First-principles data

DFT (PBE) run on ordered Mg₀.₇₅Zn₀.₂₅O (Cmmm), -1.2% (001) biaxial strain finished: theoretical energy gap = 3.28 eV
PBE0@PBE run on gallium aluminum arsenide Ga₂Al₅As₇ (C2), +3% (100) biaxial strain finished: theoretical minimum direct energy gap = 2.400 eV
r2SCAN meta-GGA run on AlBAs2 (I212121), -3% uniaxial strain along [001], other dimensions held finished: average nearest-neighbor distance ⟨d_NN⟩ = 2.180 Å, shortest bond length from As to its first coordination sphere = 2.101 Å, longest center-to-vertex distance in the As coordination polyhedron = 2.121 Å
DFT (PBEsol) run on hexagonal Rb3Sb (P63/mmc), +2.4% biaxial strain in the (0001) plane, other dimensions held finished: average nearest-neighbor distance ⟨d_NN⟩ = 3.689 Å, shortest bond length from Sb to its first coordination sphere = 3.680 Å, longest center-to-vertex distance in the Sb coordination polyhedron = 4.168 Å